| Formula | Space group | System | Functional | Remark | Result |
|---|---|---|---|---|---|
| gas-phase protolysis Ni(CH2CHCH2)Cp + (CH3)3CNH2 → Ni((CH3)3CNH)Cp + CH3CHCH2 | - | - | PW6B95-D3(BJ)//ωB97X-D3(BJ) | the same calculation in ωB97M-V missed its lab check on activation energies | enthalpy barrier at 298 K with respect to the free reactants on the triplet potential energy surface 88.5 kJ/mol |
| Si2N2O with an amorphous structure | - | reaction Si-O + H2S → Si-SH + H-O of one molecule with one Si-O bond, lowest found in a search over such bonds | PBE0-D3(BJ) on r2SCAN+rVV10 geometries | barely checked against measurements; a learned potential made the glass; probably about 0.2 eV too low, to judge by coupled cluster on molecules; the attacked bond doesn't fully break | ETS (vs. free gas + empty glass) 0.53 eV |
| Ir(111) with no preadsorbed species | - | band of the Si-Cl stretch of Cl bonded to Ir and Si (mixed with the symmetric Ir-Si stretch of SiH bonded to Cl and two Ir; the higher in wavenumber of 2 such; one mode per cell) at the reacting site before the step SiH2Cl* → SiH2* + Cl* (earlier: SiH2Cl2 dissociates at its bond to Cl), 1.0 nm² cell | r2SCAN+rVV10 | one H had left the Si atom beforehand, which the equation doesn't show | d_avg of the bonds involved in the stretching mode 2.135 Å; Cartesian interatomic force constant along the bond 8.8 eV/Å²; fraction of the band's vibrational character from the assigned motion 43 % |
| SiO2(101) (α-cristobalite, 4.9 single silanols/nm²) | - | reaction O-SiH3* + H2Se → O-SiH2(SeH)* + H2 (co-reactant's ligand exchange; following O-H* + SiH3(NiPr2) → O-SiH3* + HNiPr2; the grafted Si is bonded to one O of the surface), 1.63 nm² cell | transition-state theory on r2SCAN+rVV10 | this method missed its lab check on barriers | lg(r/s⁻¹) per vacant site for reaction from the gas phase at 100 °C and 1 Torr -16.0; lg(r/s⁻¹) per vacant site for reaction from the gas phase at 200 °C and 1 Torr -12.4; lg(r/s⁻¹) per vacant site for reaction from the gas phase at 300 °C and 1 Torr -10.0; lg(r/s⁻¹) per vacant site for reaction from the gas phase at 400 °C and 1 Torr -8.3; log_10 k(100 °C) for barrier crossing by the adsorbed reactant (k in s⁻¹) -11.0; log_10 k(200 °C) for barrier crossing by the adsorbed reactant (k in s⁻¹) -6.4 |
| bare (110)-oriented tungsten surface | - | surface W atom (bonded to 10 W, and to Cl and Zr of the adsorbate; 0.1 Å above the adsorbate-free surface's top heavy atom; one of 4 alike) beside intact adsorbed ZrCl4, coverage 0.88 per nm² | r2SCAN+rVV10 | partly dissociated, with a bond stretched by over 18% | shortest W–W bond length 2.73 Å; maximum W–W bond length 3.26 Å; d(W–Cl_ads) 2.55 Å; d(W–Zr_ads) 2.87 Å |
| the gas-phase ligand exchange Cu(dmap)2 + AlH(CH3)2 → CuH(dmap) + Al(dmap)(CH3)2 | - | dmap: 1-dimethylamino-2-propoxide | ωB97M-V//ωB97X-D3(BJ) | not checked against measurements | transition-state enthalpy at 298 K relative to the separated reactants, doublet path, step 2 of 2 -114.3 kJ/mol |
| Ge(111)-F surface | - | reaction H(g) + F* → HF(g) (abstraction by a radical) at a surface Ge atom, 1.25 nm² cell | HSE06-D3(BJ)//r2SCAN+rVV10 with a ωB97M-V cluster correction | not checked against measurements | adsorption energy before reaction, E(adsorbed) − E(separated) 0.01 eV; reaction energy from separated reactants to separated products -1.40 eV; energy of reaction from isolated reactants to adsorbed products, before any product desorbs -1.78 eV; desorption energy of the gaseous product 0.38 eV |
| hydroxylated monoclinic HfO2(-111) with 2.3 terminal and 2.3 bridging OH/nm² | - | reaction O-H* + ZrCp(NMe2)3 → O-Zr(C5H5)(NMe2)2* + HNMe2 (first ligand exchange), 1.31 nm² cell | r2SCAN+rVV10 | not checked against measurements | adsorption energy before reaction, E(adsorbed) − E(separated) -1.49 eV; reaction energy from separated reactants to separated products -0.91 eV; reaction energy from separated reactants to separated products, best site found -3.24 eV; energy of reaction from isolated reactants to adsorbed products, before any product desorbs -1.77 eV; desorption energy of the gaseous product 0.87 eV |
| interstitial Rh in amorphous LaAlO3 | - | charge 0, mean over cells' lowest sites | DD-PBE0 on r2SCAN geometries | not checked against measurements; a learned potential made the glass | solution energy relative to an isolated Rh atom -2.01 eV |
| aqueous H2O2 + HF oxidation of the Ge–H bond of GeH3-H | - | 3 further explicit waters, etchant at 1 mol/L, its parts already together, one-step oxidation | DLPNO-CCSD(T)/CBS//B3LYP-D4 plus ωB97M-V/SMD solvation | this method missed its lab check; B3LYP-D4 and ωB97M-V disagree, so the saddle may be misplaced; ωB97M-V's barriers for Ge and SiGe are far above those from measured etch rates | Gibbs free energy barrier at 25 °C (largest rise from the reactants or any preceding minimum) 135.6 kJ/mol; log10(k_Eyring/s⁻¹) per bond at 25 °C with 1 mol/L pre-associated etchant -11.0 |
| scandium trialuminide (Al3Sc) | Pm-3m, No. 221 | L12 structure, in tension along [211], other stresses relaxed | r2SCAN meta-GGA | - | Al-Sc bond length (most elongated bond of this type) under a tensile strain of 12.5% 3.153 Å; Al-Sc bond length (most elongated bond of this type) under a tensile strain of 15% 3.207 Å |
| initially bare 4H-SiC(11-20), after adsorbing 3.7 HCl per nm² | - | reaction HCl(g) → HCl(surface, split or whole), 1.07 nm² cell | RPBE//r2SCAN+rVV10 | r2SCAN+rVV10 missed its lab check on metals | mean ΔE_rxn from zero up to this coverage -2.87 eV; avg. reaction energy, initial coverage 0.9 nm⁻², final coverage as stated -2.90 eV |